Relaxed structures from a DFT study of S on Ge's site at the Lomer edge dislocation in Ge (Fd-3m)

They can include metastable forms and reference structures, such as a clean host or a free molecule. Learned potentials proposed many of the starting structures, and made any amorphous part.

The defect in the dipole's cell (Ge559S), relaxed in r2SCAN:
560
Lattice="19.962 -20.1924 -2.0262 19.9653 20.1924 1.9898 0 0 16.0607" pbc="T T T"
Ge 20.061 -18.037 -0.018
Ge 22.162 -16.587 -0.02
Ge 18.187 -16.545 -0.015
Ge 20.501 -12.267 -0.017
Ge 24.512 -12.271 -0.022
Ge 16.597 -12.207 -0.011
Ge 12.64 -12.098 -0.014
Ge 10.644 -10.754 -0.015
Ge 14.66 -10.778 -0.026
Ge 18.571 -10.788 -0.016
Ge 22.512 -10.819 -0.02
Ge 26.58 -10.847 -0.025
Ge 8.649 -6.764 -0.008
Ge 12.648 -6.763 -0.011
Ge 16.528 -6.603 -0.013
Ge 20.408 -6.492 -0.017
Ge 24.439 -6.455 -0.023
Ge 28.561 -6.313 -0.026
Ge 32.656 -6.31 -0.031
Ge 10.648 -5.469 -0.01
Ge 6.782 -5.259 -0.008
Ge 14.516 -5.258 -0.012
Ge 18.37 -5.057 -0.015
Ge 22.351 -5.035 -0.02
Ge 26.409 -4.956 -0.023
Ge 34.81 -4.954 -0.034
Ge 30.608 -4.778 -0.027
Ge 9.405 -1.306 -0.008
Ge 11.899 -1.305 -0.01
Ge 5.637 -0.819 -0.004
Ge 15.666 -0.819 -0.014
Ge 19.69 -0.75 -0.019
Ge 1.607 -0.748 -0.001
Ge 23.714 -0.7 -0.021
Ge 37.501 -0.696 -0.039
Ge 27.807 -0.552 -0.042
Ge 33.402 -0.549 -0.047
Ge 19.69 -19.442 1.989
Ge 22.347 -15.154 1.988
Ge 18.373 -15.128 1.993
Ge 20.409 -13.692 1.99
Ge 24.437 -13.735 1.985
Ge 16.532 -13.581 1.995
Ge 10.647 -9.421 1.998
Ge 14.658 -9.432 1.987
Ge 18.569 -9.395 1.992
Ge 22.513 -9.367 1.988
Ge 26.58 -9.346 1.982
Ge 30.609 -9.335 1.979
Ge 8.631 -8.1 1.997
Ge 12.661 -8.099 1.994
Ge 16.59 -7.985 1.988
Ge 20.502 -7.919 1.99
Ge 24.516 -7.918 1.986
Ge 28.589 -7.826 1.981
Ge 10.65 -4.169 1.999
Ge 6.873 -3.898 2
Ge 14.431 -3.897 1.996
Ge 18.185 -3.642 1.993
Ge 22.165 -3.604 1.986
Ge 26.269 -3.489 1.978
Ge 34.947 -3.484 1.967
Ge 30.607 -3.239 1.976
Ge 8.877 -2.594 1.999
Ge 12.425 -2.596 1.998
Ge 5.19 -2.216 2.003
Ge 16.114 -2.215 1.994
Ge 20.064 -2.153 1.991
Ge 24.075 -2.107 1.989
Ge 37.145 -2.107 1.97
Ge 28.244 -1.957 1.979
Ge 32.968 -1.957 1.973
Ge 8.281 1.974 2.001
Ge 13.022 1.973 1.995
Ge 4.114 2.114 2.007
Ge 17.182 2.114 1.988
Ge 21.185 2.155 1.988
Ge 25.122 2.217 1.988
Ge 36.084 2.218 1.98
Ge 28.81 2.599 1.998
Ge 32.399 2.597 1.996
Ge 10.65 3.244 1.998
Ge 6.308 3.499 2.003
Ge 14.99 3.503 1.993
Ge 19.09 3.612 1.99
Ge 23.056 3.65 1.987
Ge 26.805 3.899 1.994
Ge 34.403 3.9 1.989
Ge 30.605 4.141 1.999
Ge 8.628 7.826 2
Ge 12.669 7.827 1.996
Ge 16.743 7.925 1.991
Ge 20.752 7.93 1.986
Ge 24.656 7.986 1.987
Ge 28.614 8.093 1.978
Ge 10.649 9.338 1.998
Ge 14.677 9.35 1.994
Ge 18.742 9.379 1.988
Ge 22.683 9.407 1.985
Ge 26.593 9.413 1.97
Ge 24.736 13.589 1.984
Ge 16.821 13.744 1.992
Ge 20.855 13.704 1.988
Ge 22.894 15.137 1.986
Ge 18.912 15.161 1.99
Ge 20.062 -18.036 3.996
Ge 22.163 -16.587 3.994
Ge 18.186 -16.546 3.998
Ge 20.504 -12.265 3.998
Ge 24.514 -12.27 3.993
Ge 16.597 -12.207 4
Ge 12.659 -12.081 4.002
Ge 10.644 -10.761 4.004
Ge 14.668 -10.765 4.001
Ge 18.572 -10.79 3.999
Ge 22.514 -10.817 3.996
Ge 26.581 -10.846 3.991
Ge 8.649 -6.77 4.006
Ge 12.648 -6.768 4.003
Ge 16.521 -6.615 4.001
Ge 20.408 -6.492 3.997
Ge 24.441 -6.451 3.99
Ge 28.561 -6.31 3.987
Ge 32.656 -6.308 3.982
Ge 10.648 -5.473 4.005
Ge 6.783 -5.262 4.007
Ge 14.515 -5.262 4.003
Ge 18.365 -5.065 3.999
Ge 22.351 -5.033 3.994
Ge 26.411 -4.951 3.989
Ge 34.808 -4.948 3.977
Ge 30.608 -4.775 3.985
Ge 9.405 -1.306 4.006
Ge 11.899 -1.305 4.005
Ge 5.639 -0.819 4.011
Ge 15.664 -0.819 4.001
Ge 1.61 -0.747 4.014
Ge 19.687 -0.75 3.997
Ge 23.711 -0.699 3.996
Ge 37.503 -0.694 3.978
Ge 27.81 -0.56 3.991
Ge 33.399 -0.557 3.986
Ge 7.869 0.559 4.009
Ge 13.435 0.56 4.003
Ge 3.763 0.698 4.014
Ge 17.537 0.703 3.996
Ge 21.563 0.755 3.996
Ge 25.583 0.825 3.994
Ge 35.627 0.824 3.985
Ge 29.356 1.297 3.995
Ge 31.852 1.298 3.993
Ge 10.649 4.778 4.006
Ge 6.445 4.96 4.011
Ge 14.851 4.962 4
Ge 18.903 5.042 3.996
Ge 22.874 5.066 3.993
Ge 26.729 5.27 3.995
Ge 34.484 5.27 3.99
Ge 30.608 5.492 3.993
Ge 8.601 6.312 4.008
Ge 12.696 6.314 4.003
Ge 16.817 6.464 4
Ge 20.84 6.505 3.994
Ge 24.715 6.612 3.992
Ge 28.6 6.768 3.99
Ge 32.614 6.77 3.987
Ge 18.745 10.831 3.996
Ge 22.689 10.8 3.993
Ge 26.6 10.759 3.983
Ge 14.678 10.85 4.002
Ge 24.669 12.208 3.986
Ge 16.742 12.279 3.998
Ge 20.757 12.277 3.994
Ge 12.668 12.369 4.003
Ge 19.099 16.594 3.997
Ge 23.083 16.552 3.995
Ge 21.203 18.039 3.997
Ge 19.69 -19.443 6.002
Ge 22.347 -15.155 6.002
Ge 18.373 -15.129 6.004
Ge 20.409 -13.693 6.004
Ge 24.437 -13.735 6
Ge 16.532 -13.581 6.006
Ge 10.646 -9.42 6.01
Ge 14.659 -9.432 6.016
Ge 18.57 -9.394 6.006
Ge 22.515 -9.363 6.004
Ge 26.58 -9.344 5.998
Ge 30.609 -9.333 5.994
Ge 8.63 -8.1 6.016
Ge 12.661 -8.099 6.012
Ge 16.59 -7.985 6.014
Ge 20.503 -7.917 6.006
Ge 24.519 -7.913 6.001
Ge 28.589 -7.822 5.997
Ge 10.65 -4.169 6.011
Ge 6.873 -3.898 6.014
Ge 14.431 -3.897 6.01
Ge 18.184 -3.643 6.005
Ge 22.163 -3.605 6.002
Ge 26.264 -3.498 5.999
Ge 34.952 -3.493 5.988
Ge 30.606 -3.243 5.993
Ge 8.877 -2.594 6.013
Ge 12.425 -2.596 6.012
Ge 5.191 -2.216 6.017
Ge 16.113 -2.216 6.008
Ge 20.062 -2.154 6.003
Ge 24.073 -2.11 6.003
Ge 37.147 -2.109 5.985
Ge 28.236 -1.974 5.996
Ge 32.976 -1.974 5.99
Ge 8.281 1.974 6.016
Ge 13.021 1.973 6.01
Ge 4.115 2.114 6.022
Ge 17.181 2.115 6.003
Ge 21.185 2.156 6.002
Ge 25.127 2.221 5.997
Ge 36.08 2.222 5.989
Ge 28.824 2.602 5.993
Ge 32.386 2.601 5.991
Ge 10.65 3.243 6.013
Ge 6.309 3.499 6.018
Ge 14.989 3.503 6.008
Ge 19.089 3.612 6.004
Ge 23.058 3.649 6
Ge 26.814 3.897 5.995
Ge 34.394 3.898 5.991
Ge 30.605 4.163 5.993
Ge 8.628 7.827 6.016
Ge 12.668 7.828 6.011
Ge 16.742 7.926 6.006
Ge 20.749 7.931 6.001
Ge 24.656 7.986 5.998
Ge 28.595 8.111 5.995
Ge 10.648 9.339 6.013
Ge 14.676 9.351 6.01
Ge 18.74 9.381 6.004
Ge 22.682 9.405 6
Ge 26.585 9.426 5.997
Ge 24.743 13.577 5.998
Ge 16.819 13.748 6.004
Ge 20.855 13.704 6.002
Ge 22.899 15.129 6
Ge 18.912 15.162 6.004
Ge 20.061 -18.038 8.01
Ge 22.162 -16.587 8.009
Ge 18.188 -16.546 8.01
Ge 20.502 -12.266 8.012
Ge 24.513 -12.271 8.008
Ge 16.597 -12.207 8.011
Ge 12.64 -12.098 8.019
Ge 10.644 -10.754 8.022
Ge 14.66 -10.778 8.028
Ge 18.571 -10.787 8.014
Ge 22.513 -10.817 8.01
Ge 26.58 -10.846 8.005
Ge 8.649 -6.764 8.02
Ge 12.648 -6.763 8.017
Ge 16.528 -6.603 8.015
Ge 20.409 -6.491 8.013
Ge 24.442 -6.45 8.011
Ge 28.562 -6.309 8.006
Ge 32.655 -6.307 8
Ge 10.648 -5.468 8.02
Ge 6.782 -5.258 8.022
Ge 14.516 -5.258 8.018
Ge 18.371 -5.056 8.014
Ge 22.352 -5.033 8.011
Ge 26.412 -4.95 8.011
Ge 34.807 -4.948 7.999
Ge 30.608 -4.774 8.002
Ge 9.405 -1.306 8.02
Ge 11.899 -1.306 8.019
Ge 5.639 -0.82 8.025
Ge 15.664 -0.82 8.015
Ge 19.687 -0.751 8.011
Ge 1.611 -0.748 8.028
Ge 23.711 -0.699 8.01
Ge 37.503 -0.694 7.992
Ge 27.81 -0.56 8
Ge 33.399 -0.557 7.995
Ge 7.869 0.559 8.023
Ge 13.435 0.56 8.018
Ge 3.763 0.698 8.029
Ge 17.537 0.702 8.011
Ge 21.562 0.754 8.009
Ge 25.583 0.825 8.001
Ge 35.628 0.824 7.993
Ge 29.356 1.297 7.991
Ge 31.852 1.298 7.989
Ge 10.649 4.778 8.021
Ge 6.445 4.96 8.026
Ge 14.851 4.962 8.015
Ge 18.903 5.042 8.011
Ge 22.874 5.066 8.005
Ge 26.729 5.269 7.996
Ge 34.484 5.27 7.992
Ge 30.608 5.492 7.993
Ge 8.601 6.312 8.023
Ge 12.696 6.314 8.018
Ge 16.817 6.463 8.014
Ge 20.84 6.505 8.008
Ge 24.715 6.611 8.003
Ge 28.599 6.768 7.999
Ge 32.614 6.77 7.996
Ge 18.743 10.834 8.012
Ge 22.688 10.801 8.007
Ge 26.599 10.76 8.011
Ge 14.677 10.852 8.017
Ge 24.669 12.208 8.011
Ge 16.739 12.285 8.014
Ge 20.756 12.279 8.009
Ge 12.668 12.372 8.018
Ge 19.1 16.593 8.013
Ge 23.084 16.551 8.007
Ge 21.205 18.038 8.009
Ge 19.685 -19.442 10.017
Ge 22.345 -15.156 10.018
Ge 18.372 -15.131 10.019
Ge 20.409 -13.693 10.02
Ge 24.436 -13.735 10.015
Ge 16.544 -13.572 10.021
Ge 10.646 -9.41 10.024
Ge 14.667 -9.416 10.021
Ge 18.571 -9.393 10.021
Ge 22.514 -9.366 10.018
Ge 26.58 -9.346 10.013
Ge 30.609 -9.335 10.01
Ge 8.628 -8.093 10.029
Ge 12.664 -8.092 10.026
Ge 16.597 -7.975 10.022
Ge 20.504 -7.917 10.021
Ge 24.517 -7.917 10.016
Ge 28.589 -7.825 10.011
Ge 10.65 -4.166 10.028
Ge 6.872 -3.896 10.03
Ge 14.432 -3.895 10.026
Ge 18.187 -3.64 10.022
Ge 22.165 -3.603 10.018
Ge 26.269 -3.489 10.021
Ge 34.947 -3.484 10.01
Ge 30.606 -3.238 10.011
Ge 8.877 -2.592 10.029
Ge 12.425 -2.594 10.028
Ge 5.189 -2.215 10.033
Ge 16.115 -2.214 10.024
Ge 20.065 -2.151 10.02
Ge 24.075 -2.107 10.019
Ge 37.145 -2.107 10
Ge 28.244 -1.957 10.013
Ge 32.968 -1.957 10.007
Ge 8.281 1.973 10.031
Ge 13.022 1.973 10.025
Ge 4.114 2.113 10.037
Ge 17.182 2.114 10.018
Ge 21.185 2.154 10.016
Ge 25.122 2.217 10.007
Ge 36.084 2.218 9.999
Ge 28.81 2.598 9.989
Ge 32.399 2.597 9.987
Ge 10.65 3.243 10.029
Ge 6.309 3.499 10.033
Ge 14.99 3.503 10.023
Ge 19.09 3.612 10.019
Ge 23.056 3.649 10.012
Ge 26.805 3.898 9.997
Ge 34.403 3.9 9.993
Ge 30.605 4.141 9.986
Ge 8.628 7.827 10.03
Ge 12.669 7.828 10.026
Ge 16.743 7.926 10.021
Ge 20.751 7.931 10.015
Ge 24.655 7.987 10.008
Ge 28.614 8.093 10.011
Ge 10.648 9.339 10.028
Ge 14.677 9.351 10.025
Ge 18.741 9.381 10.018
Ge 22.682 9.408 10.014
Ge 26.593 9.413 10.023
Ge 24.736 13.59 10.013
Ge 16.818 13.748 10.025
Ge 20.854 13.705 10.018
Ge 22.894 15.137 10.015
Ge 18.911 15.163 10.02
Ge 20.033 -18.036 12.027
Ge 22.145 -16.587 12.025
Ge 18.153 -16.542 12.028
Ge 20.504 -12.266 12.028
Ge 24.513 -12.271 12.023
Ge 16.6 -12.204 12.03
Ge 12.662 -12.056 12.032
Ge 14.68 -10.752 12.031
Ge 18.574 -10.786 12.029
Ge 22.514 -10.817 12.026
Ge 26.58 -10.847 12.02
Ge 10.644 -10.743 12.034
Ge 8.648 -6.762 12.037
Ge 12.649 -6.761 12.033
Ge 16.527 -6.604 12.032
Ge 20.408 -6.492 12.028
Ge 24.439 -6.455 12.023
Ge 28.561 -6.313 12.019
Ge 32.656 -6.31 12.014
Ge 10.648 -5.468 12.036
Ge 6.781 -5.257 12.038
Ge 14.517 -5.257 12.033
Ge 18.37 -5.057 12.03
Ge 22.351 -5.034 12.025
Ge 26.409 -4.956 12.022
Ge 34.81 -4.954 12.011
Ge 30.608 -4.778 12.014
Ge 9.405 -1.305 12.037
Ge 11.899 -1.304 12.035
Ge 5.637 -0.819 12.041
Ge 15.666 -0.819 12.032
Ge 1.607 -0.746 12.045
Ge 19.691 -0.749 12.028
Ge 23.714 -0.7 12.027
Ge 37.501 -0.696 12.009
Ge 27.807 -0.552 12.034
Ge 33.402 -0.549 12.029
Ge 7.867 0.559 12.039
Ge 13.437 0.56 12.033
Ge 3.76 0.698 12.044
Ge 17.541 0.703 12.026
Ge 21.569 0.755 12.024
Ge 25.585 0.827 12.014
Ge 35.626 0.826 12.006
Ge 29.364 1.316 11.993
Ge 31.844 1.318 11.992
Ge 10.649 4.778 12.036
Ge 6.444 4.959 12.041
Ge 14.852 4.961 12.03
Ge 18.905 5.04 12.027
Ge 22.874 5.063 12.02
Ge 26.709 5.267 11.998
Ge 34.503 5.267 11.994
Ge 30.606 5.52 11.955
Ge 8.601 6.311 12.039
Ge 12.697 6.314 12.034
Ge 16.818 6.463 12.03
Ge 20.84 6.505 12.024
Ge 24.703 6.621 12.018
Ge 28.571 6.769 12.048
Ge 32.642 6.77 12.045
Ge 18.744 10.831 12.026
Ge 22.687 10.802 12.021
Ge 26.591 10.775 12.017
Ge 14.678 10.85 12.032
Ge 24.662 12.218 12.019
Ge 16.741 12.28 12.029
Ge 20.755 12.278 12.024
Ge 12.668 12.369 12.033
Ge 19.098 16.595 12.029
Ge 23.082 16.554 12.025
Ge 21.202 18.041 12.026
Ge 19.685 -19.442 14.036
Ge 22.345 -15.156 14.033
Ge 18.372 -15.131 14.038
Ge 20.408 -13.693 14.034
Ge 24.435 -13.736 14.03
Ge 16.544 -13.572 14.04
Ge 10.647 -9.41 14.044
Ge 14.667 -9.416 14.042
Ge 18.571 -9.393 14.038
Ge 22.514 -9.366 14.034
Ge 26.58 -9.346 14.028
Ge 30.609 -9.336 14.025
Ge 8.628 -8.093 14.044
Ge 12.664 -8.092 14.041
Ge 16.597 -7.975 14.04
Ge 20.504 -7.918 14.036
Ge 24.517 -7.918 14.032
Ge 28.589 -7.826 14.027
Ge 10.65 -4.166 14.044
Ge 6.872 -3.896 14.046
Ge 14.431 -3.895 14.042
Ge 18.186 -3.64 14.037
Ge 22.163 -3.606 14.033
Ge 26.262 -3.5 14.03
Ge 34.954 -3.494 14.019
Ge 30.606 -3.249 14.024
Ge 8.877 -2.592 14.044
Ge 12.425 -2.594 14.043
Ge 5.189 -2.215 14.048
Ge 16.115 -2.214 14.04
Ge 20.065 -2.152 14.035
Ge 24.074 -2.111 14.034
Ge 37.146 -2.11 14.015
Ge 28.24 -1.976 14.027
Ge 32.972 -1.977 14.021
Ge 8.277 1.974 14.047
Ge 13.026 1.973 14.041
Ge 17.194 2.115 14.034
Ge 21.214 2.156 14.033
Ge 25.175 2.214 14.027
Ge 36.033 2.215 14.02
Ge 28.83 2.598 14.023
Ge 32.378 2.598 14.021
Ge 10.65 3.244 14.044
Ge 6.302 3.499 14.048
Ge 14.996 3.503 14.038
Ge 19.107 3.612 14.035
Ge 23.091 3.654 14.03
Ge 26.831 3.947 14.025
Ge 34.377 3.947 14.021
S 30.605 4.183 14.024
Ge 8.628 7.826 14.046
Ge 12.669 7.828 14.041
Ge 16.742 7.926 14.037
Ge 20.749 7.931 14.031
Ge 24.652 7.989 14.027
Ge 28.591 8.136 14.025
Ge 10.648 9.338 14.043
Ge 14.676 9.35 14.04
Ge 18.74 9.38 14.034
Ge 22.679 9.409 14.03
Ge 26.572 9.44 14.027
Ge 24.737 13.589 14.029
Ge 16.821 13.744 14.037
Ge 20.855 13.704 14.033
Ge 22.894 15.136 14.031
Ge 18.912 15.162 14.035
Ge 4.102 2.114 14.053
Ge 13.436 0.56 16.049
Ge 17.541 0.702 16.043
Ge 21.568 0.754 16.043
Ge 25.585 0.827 16.042
Ge 35.626 0.826 16.033
Ge 14.852 4.961 16.045
Ge 18.905 5.04 16.041
Ge 22.875 5.063 16.038
Ge 34.503 5.267 16.048
Ge 12.697 6.313 16.049
Ge 16.818 6.463 16.044
Ge 20.841 6.505 16.038
Ge 24.704 6.621 16.037
Ge 28.571 6.769 16.002
Ge 32.642 6.77 15.999
Ge 18.744 10.831 16.042
Ge 22.688 10.802 16.038
Ge 26.591 10.775 16.038
Ge 14.678 10.85 16.047
Ge 24.662 12.218 16.038
Ge 16.741 12.28 16.044
Ge 20.755 12.278 16.04
Ge 12.668 12.368 16.048
Ge 19.1 16.592 16.043
Ge 23.082 16.553 16.04
Ge 21.203 18.04 16.041
Ge 7.867 0.559 16.055
Ge 3.76 0.698 16.06
Ge 29.364 1.317 16.054
Ge 31.844 1.318 16.052
Ge 10.649 4.778 16.052
Ge 6.444 4.959 16.056
Ge 26.71 5.267 16.053
Ge 30.607 5.521 16.093
Ge 8.601 6.311 16.053
